{"formula": "NaMoIn2F6", "sg": "Fm-3m, #225", "xc": "PBEsol+SOC", "magnetization M [μB/atom]": 0.30}
{"formula": "CaK2I4", "sg": "C2/m, #12", "xc": "evGW0@r²SCAN", "calculated VBM–CBM gap [eV]": 6.27}
{"formula": "Ni3Pd2Cu", "sg": "P-3m1, #164", "case": "under 3 GPa pressure", "xc": "WC", "DOS near EF (about ±0.2 eV) [states/eV per atom]": 1.469, "spin polarization P close to the Fermi level [%]": -69.75, "maximum atom-resolved spin moment [μB]": 0.795}
{"formula": "Mo2FeB2", "sg": "P4/mbm, #127", "case": "+2.4% biaxial strain parallel to (110)", "xc": "PBEsol+DMFT", "highest long-lived on-site d-electron moment in the paramagnetic (PM) phase [μB]": 1.676, "largest instantaneous d-electron local moment [μB]": 2.246}